First-principles data

Within HSE06, a Ga vacancy near the interface of Al2O3 on GaN(0001) (4.2 Å into the GaN from interface 2 (N-face (000-1) GaN against Al2O3), site bonded to 4 N) (remark: one site in one model; the defect moves or rebonds away from this site; includes a wider rearrangement of the stack; not converged with the cell's size; an unsure charge correction; this method missed its lab check) is found to have an energy of the +4/+3 transition level relative to the valence-band edge of GaN of 0.25 eV, a (+4/+3) charge transition level below the CBM of GaN of 2.96 eV, a +4/+3 trap level above the valence band edge of amorphous Al2O3 of 1.73 eV and a (+4/+3) charge transition level below the CBM of amorphous Al2O3 of 3.71 eV.